Calculated properties

Crystal  Symmetry  Theory  Result
C₇H₁₂O₁₀PbS  P1̄  r²SCAN+rVV10  average QTAIM charge of Pb 1.56 e; average QTAIM charge of H 0.50 e; average QTAIM charge of C 0.30 e; average QTAIM charge of O -1.31 e; average QTAIM charge of S 3.37 e
InMnTe₃Y  P2₁/m  r²SCAN+rVV10  average QTAIM charge of Y 1.84 e; average QTAIM charge of Mn 0.86 e; average QTAIM charge of In 0.58 e; average QTAIM charge of Te -1.09 e
AuNTiZr₂  P4/mmm  DFT-r2SCAN  average QTAIM charge of Zr 1.61 e; average QTAIM charge of Ti 1.24 e; average QTAIM charge of Au -2.39 e; average QTAIM charge of N -2.06 e
Be₂Co₃Ge  P3̄m1  DFT-r2SCAN  average QTAIM charge of Co -1.03 e; average QTAIM charge of Be 1.55 e; average QTAIM charge of Ge -0.02 e
Bi₂CoO₈Ru  Cmmm  r²SCAN+U  average QTAIM charge of Bi 2.49 e; average QTAIM charge of Co 1.50 e; average QTAIM charge of Ru 2.04 e; average QTAIM charge of O -1.07 e
Rh3PdSb2  Pmc21  DFT-r2SCAN  average QTAIM charge of Rh -0.36 e; average QTAIM charge of Pd -0.21 e; average QTAIM charge of Sb 0.64 e
AlCo₂La₂Mg₃  Cm  DFT-r2SCAN  average QTAIM charge of La 0.94 e; average QTAIM charge of Mg 1.10 e; average QTAIM charge of Co -2.53 e; average QTAIM charge of Al -0.13 e
Al₆LaPt₄  P6̄m2  DFT-r2SCAN  average QTAIM charge of La 1.62 e; average QTAIM charge of Pt -3.25 e; average QTAIM charge of Al 1.89 e
CaZrIr4Si4  P4/mmm  DFT-r2SCAN  average QTAIM charge of Ca 1.41 e; average QTAIM charge of Zr 1.76 e; average QTAIM charge of Ir -1.65 e; average QTAIM charge of Si 0.86 e
NaTl3F6  Fm-3m  DFT-r2SCAN  average QTAIM charge of Na 0.90 e; average QTAIM charge of Tl 1.23 e; average QTAIM charge of F -0.76 e
RhZn₂Zr₃  P4/mmm  DFT-r2SCAN  average QTAIM charge of Zr 1.27 e; average QTAIM charge of Rh -1.70 e; average QTAIM charge of Zn -1.06 e
Cs₂P₃  Fddd  r²SCAN+rVV10  average QTAIM charge of Cs 0.75 e; average QTAIM charge of P -0.50 e
Au₂MnPt  I4/mmm  DFT-r2SCAN  average QTAIM charge of Mn 1.08 e; average QTAIM charge of Pt -0.52 e; average QTAIM charge of Au -0.28 e
CeGaRbS₄  P2₁/m  r²SCAN+rVV10  average QTAIM charge of Rb 0.84 e; average QTAIM charge of Ce 1.98 e; average QTAIM charge of Ga 1.25 e; average QTAIM charge of S -1.02 e
Nb₄S₈Y  P6₃/mmc  DFT-r2SCAN  average QTAIM charge of Y 2.03 e; average QTAIM charge of Nb 1.58 e; average QTAIM charge of S -1.04 e
S₄Se₃Y₈  C2/m  DFT-r2SCAN  average QTAIM charge of Y 1.55 e; average QTAIM charge of Se -1.72 e; average QTAIM charge of S -1.81 e